- bare (111) face of copper, reaction Ru(dmbd)(CO)3 → Ru(dmbd)(CO)2* + CO* (Ru(dmbd)(CO)3 = tricarbonyl(2,3-dimethylbutadiene)ruthenium) at a full inhibitor layer of pyridine (bound by pyridine → C5H4N* + ½ H2; 4.7 per nm²), 1.48 nm² slab cell, gas phase at 10 Pa: transition-state theory on rev-vdW-DF2//r2SCAN+rVV10 (remark: not checked against measurements; from a constrained structure, not a true saddle; with estimated vibrations) log10[k(250 °C)/s⁻¹] for the adsorbed precursor state reacting -23.1